Calculated properties

Formula & Space group & System & Functional & Remark & Result \\
\hline
rhombohedral GaIn$_{4}$As$_{4}$Sb & R3m, no. 160 & (11-20) slab, 6.5 Å film & LAK & - & E$_{vac}$ − E$_{CBM}$ 4.4 eV \\
monoclinic Hf$_{3}$Si$_{3}$N$_{8}$ & Pm, no. 6 & - & PET-OMat-S (machine-learned potential) & - & formation energy -1.2 eV/atom \\
Na4MgTe2Cl2 & I4/mmm & (100) surface, 11.8 Å film & r2SCAN meta-GGA & - & VBM depth below vacuum 4.5 eV \\
AsSbI6 & R3 & sheet, 2 layers & PBE+D3(BJ) & - & E$_{vac}$ − E$_{CBM}$ 4.0 eV \\
AuCu3-type Pt$_{3}$Y & - & Co-for-Pt substitution (CoPt), 1 in 24 & r2SCAN meta-GGA & doubtful: it includes the strain energy of another functional's geometry & ΔE$_{sub}$ 2.0 eV \\
tetragonal Cd$_{4}$S$_{2}$TeSe & I-42m, no. 121 & - & DFT-LDA & - & speed of sound (shear waves, polycrystal) 1.677 km/s; Debye temperature from elastic constants 187.9 K \\
orthorhombic Co$_{2}$FeMn & Immm, no. 71 & (010) slab, 4.1 Å film & DFT (PBEsol) & - & net magnetic moment μ 2.4 μ_B/atom \\
GaAl3N4 & Pm & - & r2SCAN meta-GGA & - & cell length a 5.038 angstrom; b-axis length 3.125 angstrom; unit-cell edge length c 5.410 angstrom \\